{"formula": "Ta3W2Cu", "sg": "P4/mmm", "xc": "vdW-DF-C09", "V/N [Å³/atom]": 16.0}
{"formula": "PdAl", "sg": "R-3m", "xc": "HSE06", "V/N [Å³/atom]": 14.2}
{"formula": "orthorhombic Cd2SnO4", "case": "-2.4% isotropic strain within the (100) plane", "xc": "HSE06", "lowest zone-centre optic mode frequency (negative when imaginary) [1/cm]": 77.71}
{"formula": "SrCu2SiS3Se", "sg": "P1", "xc": "r2SCAN0+SOC", "V/N [Å³/atom]": 21.3}
{"formula": "Nb5Cu", "sg": "Cmmm", "xc": "HISS", "remark": "without LO-TO splitting", "highest-frequency Γ mode without LO–TO splitting [1/cm]": 246}
{"formula": "AuRhCuZn", "sg": "F-43m", "xc": "RPA@r2SCAN", "formation energy per atom [eV atom⁻¹]": -0.22}
{"formula": "ZrSi2O6", "sg": "P-31m", "xc": "PBEsol", "formation energy per atom [eV atom⁻¹]": -3.06}
{"formula": "K3ScCl6", "sg": "R-3", "xc": "revTPSS", "remark": "doubtful", "effective mass of electrons [m₀]": 6.28}
{"formula": "ZnZr2Ti", "sg": "P4/mmm", "xc": "TPSS", "calculated band gap Eg [eV]": 0.00}
{"formula": "ZnCdGa4O8", "sg": "C2/m", "xc": "HISS", "bulk modulus B0 [GPa]": 212}
{"formula": "GaAl2As3", "sg": "I-4m2", "case": "uniaxial strain ε = -2% along [001]", "xc": "optPBE-vdW", "calculated band gap Eg [eV]": 0.99}
{"formula": "BaSrICl3", "sg": "R3m", "xc": "PBEsol", "total (electronic + ionic) dielectric constant": 7.2}